Simulation summary

When the gas-phase dissociative electron attachment e⁻ + SiPh(OMe) → Si(OMe) + Ph⁻ is calculated with B2GP-PLYP-D3(BJ)//ωB97X-D3(BJ) (remark: not checked against measurements), the thermochemical reaction threshold ΔE(0 K) is 2.66 eV.

We ran PBE0-D3(BJ)//ωB97X-D3(BJ) on the gas-phase dissociative ionization e⁻ + c-C4H3F5 → C4H3F4⁺ (SMILES F[C]1CC(F)C1(F)F) + F + 2 e⁻ (parent molecule: 1,1,2,2,3-pentafluorocyclobutane) and found that its thermochemical reaction threshold ΔE(0 K) is 13.48 eV.

When the gas-phase dissociative ionization e⁻ + MoCpH2 → MoH2⁺ (rearranged) + Cp + 2 e⁻ is calculated with CCSD(T)//ωB97X-D3(BJ) (remark: not checked against measurements), the thermochemical reaction threshold ΔE(0 K) is 10.61 eV.

We ran B2GP-PLYP-D3(BJ)//ωB97X-D3(BJ) on the gas-phase dissociative electron attachment e⁻ + n-C4F9 → CF3CF2CF2CF + F⁻ (parent molecule: nonafluorobutyl radical) (remark: not checked against measurements) and found that its thermochemical reaction threshold ΔE(0 K) is 1.43 eV.

We ran B2GP-PLYP-D3(BJ)//ωB97X-D3(BJ) on dissociative electron ionisation of an isolated IrH(PF3)3 molecule giving neutral Ir(PF3)3, H⁺ and 2 outgoing electrons (remark: not checked against measurements) and found that its thermochemical reaction threshold ΔE(0 K) is 17.04 eV.

When H atom elimination from AlHBr2 upon gas-phase electron capture to leave the AlBr2⁻ anion is calculated with PBE0-D3(BJ)//ωB97X-D3(BJ) (remark: not checked against measurements), the thermochemical reaction threshold ΔE(0 K) is 0.90 eV.

When dissociative ionization of gas-phase SeO2F by electron impact to give SeO2⁺ + F + 2e⁻ is calculated with r2SCAN-D4//ωB97X-D3(BJ) (remark: not checked against measurements), the thermochemical reaction threshold ΔE(0 K) is 13.54 eV.

When the gas-phase DEA reaction AlFCl + e⁻ → AlCl + F⁻ is calculated with CCSD(T)//ωB97X-D3(BJ) (remark: not checked against measurements), the thermochemical reaction threshold ΔE(0 K) is 1.29 eV.